Calculated properties

At the DFT (r2SCAN) level, a free-standing 1.26 nm thick (100) film of Al1 Cu3 (Pmmn, no. 59) (a shorter than b, 6 atomic layers, 300 K, current along [010]) (remark: not checked against measurements) shows a ballistic electrical conductance per unit width with a rigid -0.2 eV shift of the Fermi level of 14.5 G₀/nm, a ballistic electrical conductance per unit width with a rigid -0.1 eV shift of the Fermi level of 14.3 G₀/nm, a ballistic electrical conductance per unit width with a rigid +0.1 eV shift of the Fermi level of 14.1 G₀/nm and a ballistic electrical conductance per unit width with a rigid +0.2 eV shift of the Fermi level of 14.9 G₀/nm.